Simulation summary

At the ωB97M-V/SMD//B3LYP-D4 level, the aqueous cleavage of the Si-O bond of Si(CH(CH3)2)(OH)2-OSiH3 (a cluster model of a low-k film or a silane's monolayer) by water (3 additional explicit water molecules, pure water, associative mechanism) (remark: this method missed its lab check) shows an electronic energy of the reactant complex relative to the separated reactants of -40.6 kJ/mol, an electronic energy of the first transition state relative to the separated reactants (Si-O forms and 2 H transfers) of 46.4 kJ/mol, an electronic energy of the intermediate relative to the separated reactants (adduct) of 42.4 kJ/mol, an electronic energy of the second transition state relative to the separated reactants (Si-O breaks and H transfer) of 45.6 kJ/mol and an electronic energy of the product complex relative to the separated reactants of -24.4 kJ/mol.